At the r²SCAN+rVV10 level, C<sub>10</sub>H<sub>24</sub>N<sub>2</sub>NiO<sub>6</sub> (C2, no. 5) (at a pressure of 4 GPa) shows a longest Ni bond length in the first coordination shell of 2.062 Å. According to r2SCAN, NiAl<sub>3</sub> (Pmmm, no. 47) has a longest Ni bond length in the first coordination shell of 2.783 Å.